Compound & System & Functional & Remark & Nearest-neighbor distance from the molecule's H to surface Ta [Å] & z-position of the precursor Hf relative to the top heavy atom of the undisturbed layer [Å] & Total Bader charge of the adsorbed molecule [e] \\
\hline
distorted bare cubic TaN(100) surface & tetrakis(dimethylamido)hafnium adsorbed on a full inhibitor layer of bis(dimethylamino)dimethylsilane (bound by SiMe2(NMe2)2 → SiC4H12N* + C2H6N*; 1.3 per nm²), 1.54 nm² surface unit cell & r²SCAN+rVV10 & its electronic state is in doubt; the ideal slab's distortion is peculiar to this cell & 2.53 & 2.6 & -0.02 \\